Formula, Symmetry, Case, Functional, Remark, Result, observed
GaBaP2O8, #147, "Ge_{P}, on 1 of 6 sublattice sites", DFT (PBEsol), -, electronic density of states near the Fermi level (within about 0.4 eV) 0.754 states/eV per atom, -
hcp Sn, -, "(0001)-oriented surface, thickness t = 16.0 Å", LDA+SOC, doubtful: it includes the strain energy of another functional's geometry, surface energy per unit area 0.61 J m⁻², "Sn (phase not stated): mean surface energy 0.685 J/m² (at high temperature, zero creep)"
Cu3Y2Si, #25, "Al_{Si}, on 1 of 4 sublattice sites", optB86b-vdW, doubtful: it includes the strain energy of another functional's geometry, substitution energy E_sub 0.52 eV, -
Ag2PtY, #139, "Cu_{Ag}, on 1 of 18 sublattice sites", SevenNet-0 (machine-learned potential), -, substitution energy E_sub 0.18 eV, -
Rb2TeO2F4, #87, "(1 0 1)-oriented surface, thickness t = 10.2 Å", r2SCAN+D4, -, surface energy per unit area 0.16 J m⁻², -
BaSi4O9, P-6c2, "Br substituting for O (2-fold site), 1 in 18", DFT (r2SCAN), doubtful: two programs disagree under PBEsol, substitution energy E_sub 7.32 eV, -
ZrIr2In, P4/mmm, "neutral Zr vacancy, 32-atom cell", hybrid DFT (HSE06), -, electronic density of states near the Fermi level (within about 0.4 eV) 0.294 states/eV per atom, -
VAgCs2S4, #70, "Sn_{V}, on 1 of 4 sublattice sites", DFT (r2SCAN), -, largest atomic spin magnetic moment 0.084 μB, -
Cd6S5Se, #10, "P_{S} (site 3 of 3), on 1 of 10 sublattice sites", MACE-MPA-0 (machine-learned potential), -, substitution energy E_sub 1.70 eV, -
CoNi5Ge2, Pbam, "Si substituting for Ge, 1 in 8", AM05, doubtful: it includes the strain energy of another functional's geometry, substitution energy E_sub -0.79 eV, -
La2GeI2, R-3m, "P substituting for Ge, 1 in 7", HSE06+D3(BJ), doubtful: it includes the strain energy of another functional's geometry, substitution energy E_sub -1.89 eV, -
GeSi3C3Sn, #156, "neutral H_{i}, supercell size: 48 atoms, reference: pure elements", PET-OMat-S (machine-learned potential), "doubtful: the cells may differ in a second way, such as a distortion that only some of them made, so their differences needn't come from the stated change", formation enthalpy -0.78 eV, -